DFT results

## Pd2PtCo3 (C2/m, monoclinic), (100) facet, 5.5 Å thick
r2SCAN results
electron work function: 4.62 eV

## Cr4Ru (I4/m), (100) surface, 12.8 Å film
r2SCAN results
electron work function: 4.28 eV

## Pd4RuTi3 (P4/mmm, tetragonal), (110) facet, 9.0 Å thick
PBEsol results
electron work function: 4.55 eV

## ZnTiZr4 (P4/mmm, tetragonal), (101) facet, 12.0 Å thick
WC results
electron work function: 2.91 eV

## Mo4W2Nb (Fmmm, orthorhombic), (100) facet, 7.9 Å thick
r2SCAN+SOC results
electron work function: 4.09 eV

## Co2PtNi2, (001) film, about 8 Å thick ({110} on the underlying tetragonal axes), with Mn for the outermost Co
HISS results
electron work function: 3.24 eV

## AgPdY2 (P4/mmm, tetragonal), (110) facet, 5.0 Å thick
r2SCAN results
electron work function: 3.03 eV

## Pd2CaSb (Pnma, orthorhombic), (110) facet, 7.8 Å thick
SCAN+rVV10 results
electron work function: 4.25 eV

## TiPdAu2 (Pmmn), (100) surface, 4.7 Å film
r2SCAN results
electron work function: 4.87 eV

## AlNiRh2 (Fm-3m, cubic), (110) facet, 8.3 Å thick
PBEsol results
electron work function: 5.01 eV

## FeHf4Si (P4/mcc, tetragonal), (101) facet, 6.1 Å thick
r2SCAN results
electron work function: 3.79 eV

## MnNi5, (10-10) film, about 7 Å thick ({11-20} on the underlying hexagonal axes), with Pt for the outermost Ni
r2SCAN results
electron work function: 5.14 eV